Crystal, Symmetry, System, Functional, Magnetic moment per atom [μB/atom]
potassium barium vanadium oxide KBa3V4O12, No. 47, -, r2SCAN, 0.15
VSn3S8, P2/m, "-2.4% uniaxial strain along [010], other dimensions held", PBE+D3(BJ), 0.06
hafnium niobium vanadium oxide HfNbV2O8, No. 12, ferromagnetic, LDA, 0.25
europium palladium carbide Eu3Pd7C2, No. 166, -, PBE+U, 1.77